Within DD-PBE0 on HSE06 geometries, N substituting for O next to a Li interstitial defect in low quartz (SiO2) (charge +1, spin 1/2, about C1 symmetry, nucleus: O with 2 Si at 1.59 to 1.62 Å, 2.75 Å from the atom with the most spin) is found to have a ¹⁷O A_iso of -1.93 MHz, an electron–nuclear dipolar coupling constant T for ¹⁷O (A∥ = A_iso + 2T) of -4.29 MHz, a ¹⁷O nuclear quadrupole coupling e²Qq/h of -5.36 MHz and a site spin magnetisation (Voronoi-cell integration) of 0.021 electrons.
Within r2SCAN+rVV10, a polar o-phase (Pca21) Hf0.5Zr0.5O2 (100) film with 6 layers of metal ions and vacuum on both sides (polar axis c, Hf and Zr in alternate planes, 1×2 cell, bare, doped with 1 Ce for Hf per 51 Å² cell, dopants in the middle layers) (remark: not checked against measurements) is found to have a layer-resolved mean bond-vector change on doping, cation layer 1 from the higher-E_vac face of the pristine film of 0.01 Å, a layer-resolved mean bond-vector change on doping, cation layer 2 from the higher-E_vac face of the pristine film of 0.01 Å, a layer-resolved mean bond-vector change on doping, cation layer 3 from the higher-E_vac face of the pristine film of 0.04 Å, a layer-resolved mean bond-vector change on doping, cation layer 4 from the higher-E_vac face of the pristine film of 0.09 Å, a layer-resolved mean bond-vector change on doping, cation layer 5 from the higher-E_vac face of the pristine film of 0.06 Å and a layer-resolved mean bond-vector change on doping, cation layer 6 from the higher-E_vac face of the pristine film of 0.02 Å.
Within HSE06, Se on As's site next to a vacancy of Ga in zinc-blende GaAs (F-43m) (charge -1, spin 1/2, about Cs symmetry, nucleus: Se with 3 Ga at 2.48 Å, part of the defect, 3.8 Å from the atom with the most spin) (remark: probably depends on the cell's size) is found to have a site spin magnetisation (Voronoi-cell integration) of 0.005 electrons and an atomic p spin population ρ_p (PAW sphere) of 0.003 electrons.
Within harmonic transition-state theory on r2SCAN+rVV10//rev-vdW-DF2, the reaction MoH2Cp2* → MoH2(Cp)* + (Cp)* on Mo(110) precovered with 11.4 NH per nm² (supercell area of 1.75 nm²) (remark: the same calculation in rev-vdW-DF2 missed its lab check on clean surfaces' barriers; may be too fast, as any rise to the separated fragments isn't counted) is found to have a decadic logarithm of the reactive sticking coefficient at 300 °C in the absence of blocking by the layer of -12.6.
Zr substituting for Al next to a missing N atom in AlN (charge -1, spin 1/2, about Cs symmetry, nucleus: N with 4 Al at 1.88 to 1.92 Å, 4.12 Å from the atom with the most spin, mean of 2 alike) was studied in PBEsol on HSE06 geometries, where its isotropic hyperfine parameter A_iso of ¹⁴N equals 3.24 MHz, its ¹⁴N anisotropic hyperfine constant b (A∥ = a + 2b) equals 0.61 MHz, its ¹⁴N nuclear quadrupole coupling constant equals -0.12 MHz and its site spin magnetisation (Voronoi-cell integration) equals 0.012 electrons.
Within BEEF-vdW on rev-vdW-DF2 geometries, an ordered monolayer of the alcohol C8H18O (R-OH → RO* + ½ H2, R = octyl) on clean Au(111) single-crystal surface (areal density 4.58 nm⁻², 1-molecule supercell) (remark: not checked against measurements; without the herringbone reconstruction) is found to have an energy change per molecule on reaction of the gas with the uncoated surface (negative if energy is released) of 0.66 eV and a WF of the uncoated surface of 5.34 eV.
the pre-reactive complex of the abstraction Ta(CH3O)5 + NH2 → Ta(CH3O)4(HCHO) + NH3 in the gas phase (spin doublet) was studied in r2SCAN-D4//ωB97X-D3(BJ) (remark: not checked against measurements), where its relative enthalpy at 298 K (vs. separated reactants) equals -68.1 kJ mol⁻¹.
Within rev-vdW-DF2 with HSE06 band edges, a Zn interstitial defect in rhombohedral Bi2Se3 (#166) (Δμ_i = 0 for all elements, relative to the elemental phases) (remark: a lower state may be missing; not checked against measurements) is found to have an E_form (E_F at midgap) of -0.49 eV and a favored charge state for the Fermi level at the gap center of 2 e.
Within HSE06, C substituting for B next to C substituting for B in c-BN (spin-1/2 center with charge +1, near-Cs symmetry) is found to have a net spin magnetization summed over all B sites of 0.15 electrons, a net spin magnetization summed over all C sites of 0.61 electrons and a net spin magnetization summed over all N sites of 0.23 electrons.
The reaction Zn-O + NH3 → Zn-NH2 + H-O of one molecule with one Zn-O bond in a-Zn2SiO4 (saddle-point configuration, typical Zn–O bond 1.98 Å, attacked Zn with 4 O, leaving O bonded to 1 Si and 2 Zn, angles to the bond 100° and 121°) was studied in r2SCAN+rVV10 (remark: a learned potential made the glass; other bonds change too; the attacked bond doesn't fully break), where its wavenumber of the imaginary mode with the remaining glass immobilised equals 97 cm-1, its d(Zn–O) between the attacked and leaving atoms equals 2.31 Å, its distance between the attacked Zn and the N of the molecule equals 2.10 Å, its N(molecule)–H(transferred) distance equals 1.85 Å and its distance between the leaving O and the transferred H equals 0.99 Å.
Within harmonic transition-state theory on optB88-vdW//rev-vdW-DF2, the dissociation of adsorbed Hf(CH3)2 to adsorbed Hf(CH3) and CH3 on Si-terminated HfSi(210) (lattice constants b < c < a) (remark: the same calculation in rev-vdW-DF2 missed its lab check on barriers) is found to have a log10(k_f/s⁻¹) at 200 °C of -2.1, a log10(k_f/s⁻¹) at 300 °C of 0.5, a log10(k_f/s⁻¹) at 400 °C of 2.3 and a log10 of the reverse rate coefficient in s⁻¹ per surface site at 300 °C, for unit coverages of the reacting species of 10.6.
a polar o-phase (Pca21) HfO2 (011) film with 8 layers of metal ions and vacuum on both sides (P_s along c, 1 × (NH2⁻ on the + face, H⁺ on the − face) adsorbed per cell of area 37 Å²) was studied in one-shot HSE06 on r2SCAN+rVV10 orbitals and geometries (remark: not checked against measurements; the bare film is only metastable; sensitive to the arrangement of H), where its shift in bulk-based ionization potential from the bare-slab value (averaged over both surfaces) equals 0.32 eV.
The ligand transfer F* + GaCl3 → Cl* + GaFCl2, which hands Cl to a top Al atom (originally bonded to 3 O and 3 F) on fluorinated α-Al2O3(0001) with 15.3 F/nm² (1.37 nm² supercell) was studied in HSE06-D3(BJ)//r2SCAN+rVV10 (remark: not checked against measurements; a surface atom is also pulled from its site; the product has a lower form), where its reaction energy at infinite separation of both reactants and products equals 3.13 eV and its ΔE_des of the gaseous product equals 1.53 eV.
Within r2SCAN+rVV10//rev-vdW-DF2, SiH3SiH2* on Rh(211) at an acac precoverage of 1.7 nm⁻² (1.78 nm² cell, acac: acetylacetonate) (remark: the same calculation in rev-vdW-DF2 missed its lab check on clean surfaces; the slab's lower magnetic state isn't used) is found to have a formation energy relative to SiH4(g) and H2(g) of -1.89 eV.
Within r2SCAN ΔSCF on r2SCAN+rVV10 geometries, a Ti atom (in Cl2Ti; bonded to 2 Cl, and to 3 N of the surface) of the adsorbed product of the step N-TiCl3* + H → N-TiCl2* + HCl (earlier: TiCl4 binds at N-H and loses Cl as HCl) on NH-terminated TiN(111) (1 ML of NH on the sites of the next N layer) (θ = 1.08 nm⁻²) (remark: its lab check passed, but had no case like this; an idealized termination; the product may have lower forms; less sure for a transition metal in a compound) is found to have a Ti 2p3/2 chemical shift referenced to the substrate's own Ti 2p3/2 line of 0.68 eV, an initial-state component of the Ti 2p3/2 binding energy shift with respect to the substrate line of 0.51 eV and a final-state term of ΔE_B(Ti 2p3/2) relative to the substrate peak of 0.17 eV.
Within harmonic transition-state theory on optB88-vdW//rev-vdW-DF2, cyclo[C(CH2)CHCHCHCH]_ad + O_ad → cyclo[C(CH)CHCHCHCH]_ad + OH_ad on the (100) surface of Ir (remark: the same calculation in rev-vdW-DF2 missed its lab check on barriers) is found to have a 200 °C forward rate constant per site at unit coverages, log10(k/s⁻¹) of 0.2, a 300 °C forward rate constant per site at unit coverages, log10(k/s⁻¹) of 2.4, a 400 °C forward rate constant per site at unit coverages, log10(k/s⁻¹) of 3.9 and a log10 of the reverse rate coefficient in s⁻¹ per surface site at 300 °C, for unit coverages of the reacting species of 3.9.
Within r2SCAN, cleavage along the (01-12) plane of SiC (#186) (4H polytype, a corrugated cut whose sides interlock by 0.10 Å, with C outermost on one side and Si on the other) is found to have a decohesion stress at 0.15 Å opening without atomic relaxation of 34.9 GPa, a decohesion stress at 0.3 Å opening without atomic relaxation of 55.8 GPa, a decohesion stress at 0.45 Å opening without atomic relaxation of 66.7 GPa, a decohesion stress at 0.6 Å opening without atomic relaxation of 70.6 GPa, a decohesion stress at 0.65 Å opening without atomic relaxation of 70.8 GPa and a decohesion stress at 0.8 Å opening without atomic relaxation of 68.6 GPa.
Within HSE06//r2SCAN+rVV10, Cl adsorbed on clean In0.5Ga0.5As(110), coverage 12.3 nm⁻² (1.46 nm² supercell) (remark: a rebuilt layer, which a real surface needn't reach; r2SCAN+rVV10 missed its lab check on level shifts; the alloy is an ordered stand-in) is found to have a ΔE_vac vs. the unmodified surface (referenced to the potential deep in the slab) of 1.62 eV.
interstitial F near the interface of SiO2 on Si(001) (model 2) (1.3 Å into the Si from interface 1, bonded to 2 Si at charge +1, bonded to 1 Si at charge -1) was studied in r2SCAN (remark: one site in one model; includes a wider rearrangement of the stack; its rebonding leaves an atom further out short of a bond; the defect moves or rebonds away from this site; its depth differs with its charge; the same calculation in HSE06 missed its lab check), where its effective correlation energy U_eff at charge state 0 equals -0.22 eV.
The band of the symmetric W-C stretch of C bonded to Mo, O and three W (mixed with the skeletal bend at C bonded to Mo, O and three W; the lower in wavenumber of 2 such; one mode per cell) at the reacting site after the step Mo(CO)6 → Mo(CO)5* + CO* on bare W(110) (1.1 nm² cell) was studied in PBEsol (remark: the product may have lower forms), where its average bond length for the stretching mode equals 2.204 Å.
An In atom (bonded to 5 O; 2.83 Å from the defect) at interstitial H (charge -1; as a hydroxyl; nearest metals Zn at 2.4 Å, Zn at 2.5 Å, Zn at 2.6 Å, Zn at 2.7 Å and In at 2.8 Å) in amorphous In-Ga-Zn oxide (In:Ga:Zn = 1:1:2) was studied in LAK on r2SCAN geometries (remark: such values missed their lab check, which had only other elements; a learned potential made the glass; it may ionize in a larger cell; metals trap two of the electrons, and in HSE06 such forms are almost never as stable as charge +1), where its ¹¹⁵In quadrupolar coupling constant C_Q equals -178 MHz.
The reaction HfH2* + 2 F* → Hf vacancy + HfH2F2(g) at a top Hf atom (originally bonded to 6 F) on amorphous HfOF2 (1.39 nm² supercell) was studied in RPBE//r2SCAN+rVV10 (remark: not checked against measurements; one site of one small amorphous model), where its etch product desorption energy equals 1.26 eV.
Interstitial Pt in CuAu-ordered GaAlAs2 (P-4m2) (an ordered alloy, with the pure elements as reservoirs) was studied in r2SCAN with HSE06 band edges (remark: a lower state may be missing; not checked against measurements), where its E_form (E_F at midgap) equals 1.54 eV and its favored charge state for the Fermi level at the gap center equals 0.00 e.
Within HSE06-D3(BJ)//r2SCAN+rVV10, the etch step (*N)2(*NH)Si(NH2) + HF(g) → (*N)(*NH)SiF(NH2) + *NH (HF breaking the Si-N back bond (to *N), with a neighbouring group of the surface as the proton's relay) on (0001) surface of β-Si3N4 with 6.0 NH2 nm⁻² and 6.0 NH nm⁻² (1.50 nm² supercell) (remark: not checked against measurements) is found to have an energy of the product relative to the separated reactants of -0.03 eV and a product energy relative to the isolated reactants, at the most favourable site found of -0.21 eV.